crystal; space group; system; theory; remark; result
Ti5Si3; P6_3/mcm, no. 193; vacancy-assisted Au migration, on Ti's site, paired with a vacancy of Ti, rich limits set by the pure elements or spontaneous vacancies, ignoring other compounds; RPBE on r²SCAN geometries; "the same calculation in r2SCAN missed its lab check; diffusion in real samples may be far faster"; "activation energy of diffusion with equilibrium vacancies, Ti-rich 4.90 eV; activation energy of diffusion with equilibrium vacancies, Si-rich 3.70 eV"
Mo2N; I4_1/amd, no. 141; vacancy-assisted Co migration, on Mo's site, paired with a vacancy of Mo, rich limits set by the pure elements or spontaneous vacancies, ignoring other compounds; r2SCAN meta-GGA; "this method missed its lab check; the host's order may not be its lowest; the perfect host can distort, which makes this less sure; may not be converged with the cell's size; a lower path may be missing; diffusion in real samples may be far faster"; "activation energy of diffusion with equilibrium vacancies, Mo-rich 2.81 eV; activation energy of diffusion with equilibrium vacancies, N-rich 2.79 eV"
WSi2; I4/mmm; In migration by the vacancy mechanism, on Si's site, paired with a vacancy of Si, rich limits set by the pure elements or spontaneous vacancies, ignoring other compounds; optB86b-vdW on r²SCAN geometries; "the same calculation in r2SCAN missed its lab check; may not be converged with the cell's size; diffusion in real samples may be far faster"; "activation energy of diffusion with equilibrium vacancies, W-rich 2.09 eV; activation energy of diffusion with equilibrium vacancies, Si-rich 2.55 eV"
HfN; Fm-3m; Si migration by the vacancy mechanism, on Hf's site, paired with a vacancy of Hf, rich limits set by the pure elements or spontaneous vacancies, ignoring other compounds; RPBE on r²SCAN geometries; "the same calculation in r2SCAN missed its lab check; diffusion in real samples may be far faster"; "activation energy of diffusion with equilibrium vacancies, Hf-rich 4.27 eV; activation energy of diffusion with equilibrium vacancies, N-rich 3.51 eV"